Simulation summary

| Crystal | System | Method | Remark | q$_{Bader}$(attacked Si) [e] | QTAIM charge of the leaving O atom [e] | QTAIM charge of the molecule's Br atom [e] | Bader charge of the transferred hydrogen [e] |
|---|---|---|---|---|---|---|---|
| amorphous SiOCN with 11% H (modelled as Si40O40N18C10H14) | reaction Si-O + HBr → Si-Br + H-O of one molecule with one Si-O bond, at one 1.63 Å bond picked for a low transition state, with the attacked Si bonded to 4 O, and the leaving O to 2 Si at an angle of 156° to the bond, at the transition state | r2SCAN+rVV10 | the glass is a bond-switching model | 3.16 | -1.52 | -0.65 | 0.62 |